{"compound": "CoNi4Al5", "space_group": "P4/m", "method": "EAM (force field)", "volume [Å³ per atom]": 11.4}
{"compound": "beta-Si₃N₄", "space_group": "P6₃/m", "system": "neutral Si vacancy, N-rich limit, 28-atom supercell", "method": "GGA-PBEsol", "defect formation energy [eV]": 8.96}
{"compound": "MgO", "space_group": "R-3m", "system": "neutral Li interstitial, (111)-oriented, in-plane biaxial strain of -2.4%, supercell size 32 atoms", "method": "PBE+D3", "remark": "doubtful", "net spin moment of the cell [μB]": 0.000, "largest spin moment on one atom [μB]": 0.000}
{"compound": "hexagonal antiperovskite BiBa₃N", "method": "r²SCAN+D3(BJ)", "calculated band gap [eV]": 1.10}
{"compound": "Zr₂WTiSe₈", "space_group": "P2/m", "system": "atomically thin sheet, 2-layer", "method": "rev-vdW-DF2", "density of states within about 0.2 eV of the Fermi level [states/eV per atom]": 0.539}
{"compound": "MgGeN₂(11-20)", "space_group": "R3m", "system": "8.0 Å thick film", "method": "GGA-PBE", "electron affinity [eV]": 4.26}
{"compound": "GaS", "space_group": "P-6m2", "system": "atomically thin sheet, 1 ML", "expt.": "bulk GaS (phase not stated): smallest direct gap 3.05 eV (single crystal, 77 K)", "method": "revPBE", "calculated smallest direct gap [eV]": 2.863}
{"compound": "LuSc₂TaO₇", "space_group": "C222₁", "method": "r²SCAN", "remark": "doubtful: it includes the strain energy of another functional's geometry", "energy of mixing from Lu3TaO7 and Sc3TaO7 in the C2221 structure [meV/atom]": -29.80}
{"compound": "MoPt₂Si₃", "space_group": "Pmc2₁", "system": "Ge replacing Si (next to 1 Mo, 5 Pt and 2 Si), 1 of 12 replaced", "method": "GGA-PBEsol", "substitution energy [eV]": 0.59}
{"compound": "ordered Cs₀.₇₅Rb₀.₂₅Br₀.₅I₀.₅", "space_group": "I4mm", "method": "GGA-PBEsol", "mean electronic relative permittivity": 3.316, "long-wavelength refractive index (mean over directions)": 1.821, "birefringence (extraordinary less ordinary index)": -0.007}
{"compound": "In₂GaAs₃", "space_group": "P3m1", "system": "P replacing As (site 2 of 6), 1 of 18 replaced", "method": "GGA-PBEsol", "lattice constant a [Å]": 4.185, "lattice constant c [Å]": 20.77, "mean distance from the doped site to its 4 nearest neighbours [Å]": 2.539, "change in volume per atom [%]": -0.532}
{"compound": "ordered PbZr₀.₅Ti₀.₅O₃", "space_group": "I4mm", "system": "Au replacing Pb, 1 of 8 replaced", "method": "GGA-PBE", "net spin moment of the cell [μB]": 1, "largest spin moment on one atom [μB]": 0.338}